Computed values

Calculations on PF2 adsorbed on CoSi(100) exposing both Co and Si atoms with r²SCAN+rVV10//rev-vdW-DF2 (remark: the same calculation in rev-vdW-DF2 missed its lab check; the slab's lower magnetic state isn't used) yield a ΔEf (vs. HF(g), PH3(g), H2(g)) of -2.05 eV.
With optB88-vdW//rev-vdW-DF2, we obtain for CHNH2 adsorbed on CoSi2(110) exposing both Co and Si atoms (remark: the same calculation in rev-vdW-DF2 missed its lab check) a ΔEf (vs. CH4(g), NH3(g), H2(g)) of 0.78 eV.
Calculations on N-doped amorphous Ga-Zn-O (one N_O, Ga:Zn = 2:1) (at an O site with original Ga–O bond lengths of 1.84, 1.86 and 1.89 Å, EF at the CBM, referenced to ½N2 and ½O2) with HISS (remark: a learned potential made the glass; not checked against measurements, and a related check on crystals missed; a single hole may be bound too weakly; one site in one model) yield a formation energy in charge state 0 of 4.61 eV.
With optB88-vdW//rev-vdW-DF2, we obtain for the CH2CH2CH2CH2CH ring adsorbed on Ni(111) (remark: the same calculation in rev-vdW-DF2 missed its lab check) a formation energy relative to CH4(g) and H2(g) of 3.72 eV.
With HSE06 (relaxed in HSE06), we obtain for substitutional N at the O site in a-InGaZnO with In:Ga:Zn = 2:1:1 (relative to half a molecule each of N2 and O2, electron chemical potential at the CBM, O site with original nearest neighbours Zn at 1.91, 1.95 Å and In at 2.18, 2.28 Å) (remark: a learned potential made the glass; not checked against measurements, and a related check on crystals missed; one site in one model) a formation energy in charge state +1 of 5.74 eV, a formation energy in charge state 0 of 4.76 eV and a formation energy in charge state -1 of 4.02 eV.
With optB88-vdW//rev-vdW-DF2, we obtain for Rh(cyclo[CH2CHCHCHCHCH])(EtCp) adsorbed on Rh(211) (remark: the same calculation in rev-vdW-DF2 missed its lab check; a bond is so stretched that an adsorbate may be little more than its pieces; some starts fell apart, so it may be short-lived) an E_f [reference phases: Rh(s), CH4(g), H2(g)] of 9.06 eV.
Calculations on interstitial O in a non-crystalline In-Ga-Zn mixed oxide (In:Ga:Zn = 1:1:2 by moles of metal) (site forming a peroxide in charge state 0, one O bonded to Zn (2.01 Å) and In (2.17 Å), the other to Zn (1.97 Å) and In (2.29 Å), Fermi level at the CBM, relative to ½O2) with HSE (remark: a learned potential made the glass; not checked against measurements, and a related check on crystals missed; a single hole may be bound too weakly; one site in one model; includes a lasting rearrangement of the glass) yield a formation energy in charge state -1 of -0.05 eV.
Calculations on F_i defect in amorphous In-Ga oxide, cation ratio In:Ga = 1:1 (site where it relaxes to a fluoride ion in charge state -1, F coordinated to two Ga atoms at 1.99 and 2.07 Å, EF at the CBM, relative to ½F2) with HSE (remark: a learned potential made the glass; not checked against measurements; one site in one model) yield a formation energy in charge state -1 of -3.16 eV.
With RPBE//rev-vdW-DF2, we obtain for Al(CH3)F adsorbed on Mo(321) (remark: the same calculation in rev-vdW-DF2 missed its lab check) a formation energy ΔEf with respect to solid aluminum and gaseous CH4, HF and H2 of -2.06 eV.
With HSE06 (relaxed in HSE06), we obtain for oxygen vacancy (V_O) in amorphous indium zinc oxide with In:Zn = 1:5 (mean over sites, EF = E_CBM, vs. ½O2) (remark: a learned potential made the glass; not checked against measurements; some of its traps are shallow in r2SCAN, and may ionise in a larger cell) a formation energy in charge state 0 of 3.49 eV.
With RPBE//rev-vdW-DF2, we obtain for SiBr2N(CH3)2 adsorbed on Si-terminated Mo3Si(110) (remark: the same calculation in rev-vdW-DF2 missed its lab check) a ΔEf (references: CH4(g), NH3(g), SiH4(g), HBr(g), H2(g)) of 0.08 eV.
Calculations on Ru(CO)* on CO-precovered Ru(0001), 7.9 CO nm⁻² (in-plane cell area 1.02 nm²) with rev-vdW-DF2 (remark: this method missed its lab check on clean surfaces; an adsorbed state may be short-lived) yield a formation energy ΔEf with respect to solid ruthenium and gaseous CH4, H2O and H2 of 2.94 eV and a change in adsorption energy relative to the clean surface (positive = weaker binding) of 0.68 eV.
Calculations on Ta(HI)(NH)I adsorbed on the N-terminated (10-11) surface of ε-TaN with rev-vdW-DF2 (remark: this method missed its lab check) yield a formation energy ΔEf with respect to solid tantalum and gaseous HI, NH3 and H2 of -4.13 eV.
With r²SCAN+rVV10//rev-vdW-DF2, we obtain for AlHF on the (111) surface of iridium (remark: the same calculation in rev-vdW-DF2 missed its lab check; a bond is so stretched that an adsorbate may be little more than its pieces) an E_form (ref. Al(s), HF(g)) of -4.30 eV.
Calculations on adsorbed CNH2 on the silicon-terminated (210) surface of HfSi (indexed with b < c < a) with RPBE//rev-vdW-DF2 (remark: the same calculation in rev-vdW-DF2 missed its lab check) yield a ΔEf (vs. CH4(g), NH3(g), H2(g)) of 1.98 eV.
With HSE, we obtain for interstitial O in a non-crystalline In-Ga-Zn mixed oxide (In:Ga:Zn = 1:3:2 by moles of metal) (at a site where it rests at charge 0 as a peroxide ion, with O bonded to Ga at 1.87 Å, Zn at 2.07 Å, and O bonded to In at 2.19 Å, In at 2.25 Å, Fermi level at the conduction band minimum, against ½O2) (remark: a learned potential made the glass; not checked against measurements, and a related check on crystals missed; a single hole may be bound too weakly; one site in one model) a formation energy in charge state -1 of 0.27 eV.
Calculations on a peroxide center from intrinsic hole trapping (q = +2) in amorphous indium-gallium-zinc oxide with a metal atom ratio of 4:1:1 (on atoms at most a few Å from an O site at the VB maximum, starting bond distances to Zn/Zn/In = 1.92/1.92/2.04 Å, EC − EF = 0, ref. perfect film) with HISS (remark: a learned potential made the glass; not checked against measurements, and a related check on crystals missed; one site in one model) yield a formation energy in charge state +2 of 3.32 eV.
Calculations on the MoO(HCl)(NH)Cl2 adsorbate on the mixed molybdenum/nitrogen termination of beta-Mo2N(001) with optB88-vdW//rev-vdW-DF2 (remark: the same calculation in rev-vdW-DF2 missed its lab check; some starts fell apart, so it may be short-lived) yield a formation energy relative to Mo(s), HCl(g), NH3(g), H2O(g) and H2(g) of -5.90 eV.
Calculations on atomic Cu adsorbed on Al-terminated θ-CuAl2(001) precovered with 10.9 Al per nm² (in-plane cell area 1.46 nm²) with RPBE//rev-vdW-DF2 (remark: the same calculation in rev-vdW-DF2 missed its lab check on clean surfaces) yield a ΔE_form vs. Cu(s) of -0.51 eV.
With optB88-vdW//rev-vdW-DF2, we obtain for a TiHBr3 adsorbate on γ-phase TiAl(110) with Al termination (remark: the same calculation in rev-vdW-DF2 missed its lab check) an E_f [reference phases: Ti(s), HBr(g), H2(g)] of -6.33 eV.
With RPBE//rev-vdW-DF2, we obtain for BOC(CH3)(CHC(CH3)(O)) adsorbed on the Co(0001) surface (remark: the same calculation in rev-vdW-DF2 missed its lab check; some starts fell apart, so it may be short-lived) a formation energy with BH3(g), H2O(g), CH4(g) and H2(g) as reference species of 5.80 eV.
Calculations on CH3NH on Ni-terminated δ-Ni2Si(100), axes b < a < c with rev-vdW-DF2 (remark: this method missed its lab check) yield a ΔEf (vs. CH4(g), NH3(g), H2(g)) of 0.06 eV.
Calculations on V_O near the orthorhombic Hf0.5Zr0.5O2(100)/amorphous SiO2 interface (5.7 Å into the orthorhombic Hf0.5Zr0.5O2 from interface 2, at a site bonded to 2 Hf + 1 Zr, Fermi level at the VBM of orthorhombic Hf0.5Zr0.5O2, against O2 molecules) with HSE (remark: one site in one model; the defect moves or rebonds away from this site; not checked against measurements) yield a defect formation energy in charge state +2 of -2.78 eV.
With HSE, we obtain for oxygen vacancy near the a-Al2O3/a-SiO2 interface (0.6 Å deep in a-Al2O3 from interface 1, bonded to 1 Al and 1 Si, for EF at the valence band edge of a-Al2O3 and O2 molecules as the reservoir) (remark: one site in one model; not checked against measurements) a defect formation energy in charge state +1 of 3.28 eV and a defect formation energy in charge state 0 of 5.31 eV.
With HISS, we obtain for F on O's site in amorphous Ga-Zn oxide (Ga:Zn = 1:1) (at an O site originally bonded to Ga at 1.84 Å, Ga at 1.89 Å, Zn at 1.91 Å, Fermi level at the conduction band minimum, against ½F2 and ½O2) (remark: a learned potential made the glass; not checked against measurements; one site in one model; includes a lasting rearrangement of the glass) a formation energy in charge state +1 of 0.31 eV and a formation energy in charge state -1 of -0.18 eV.
Calculations on a neutral C vacancy in TaC (space group Fm-3m) with PBEsol on r²SCAN geometries (remark: not checked against measurements) yield a formation energy with μC = μC(diamond) of 0.43 eV.
With HSE, we obtain for an interstitial O2 molecule in 3:1:2 amorphous In-Ga-Zn oxide (ratio In:Ga:Zn) (at a void-edge site hosting molecular O2 (S = 1) at q = 0, neither O coordinated to a metal, EF = EC, O2 gas reference) (remark: a learned potential made the glass; not checked against measurements, and a related check on crystals missed; without dispersion; one site in one model) a formation energy in charge state 0 of 0.17 eV and a formation energy in charge state -1 of 0.26 eV.
With HISS, we obtain for interstitial O in a non-crystalline In-Ga-Zn mixed oxide (In:Ga:Zn = 10:1:1 by moles of metal) (at a site where it rests at charge 0 as a peroxide ion, with O bonded to In at 2.24 Å, Ga at 2.26 Å, In at 2.27 Å, and O bonded to In at 2.14 Å, In at 2.29 Å, Fermi level at the conduction band minimum, against ½O2) (remark: a learned potential made the glass; not checked against measurements, and a related check on crystals missed; one site in one model) a formation energy in charge state 0 of 1.04 eV and a formation energy in charge state -2 of -0.97 eV.
With r²SCAN, we obtain for substitutional F at the O site in a-InGaZnO with In:Ga:Zn = 1:3:6 (O site originally coordinated by Ga (1.93 Å) and three Zn (1.96, 1.99, 2.05 Å), EF at the CBM, referenced to ½F2 and ½O2) (remark: a learned potential made the glass; not checked against measurements; one site in one model) a formation energy in charge state +1 of -0.74 eV.
Calculations on an interstitial O2 molecule in a-InGaO with In:Ga = 2:1 (at a void-edge site hosting molecular O2 (S = 1) at q = 0, neither O coordinated to a metal, EF = EC, O2 gas reference) with HISS (remark: a learned potential made the glass; not checked against measurements, and a related check on crystals missed; without dispersion; one site in one model) yield a formation energy in charge state 0 of 0.82 eV, a formation energy in charge state -1 of -0.05 eV and a formation energy in charge state -2 of -0.04 eV.
Calculations on interstitial O near the interface of Al2O3 on GaN(0001) (3.1 Å into the amorphous Al2O3 from interface 1, the Ga face, (0001), of GaN against Al2O3, bonded to 2 Al + 1 O at charge 0, bonded to 3 Al at charge -2, Fermi level at the VBM of GaN, against O2 molecules) with r²SCAN (remark: one site in one model; not checked against measurements) yield a defect formation energy in charge state 0 of 0.78 eV, a defect formation energy in charge state -1 of 1.22 eV and a defect formation energy in charge state -2 of 1.59 eV.
Calculations on SiClF2 on the Ru/Si-terminated CsCl-type RuSi(110) surface with optB88-vdW//rev-vdW-DF2 (remark: the same calculation in rev-vdW-DF2 missed its lab check) yield a formation energy with HF(g), SiH4(g), HCl(g) and H2(g) as reference species of -4.78 eV.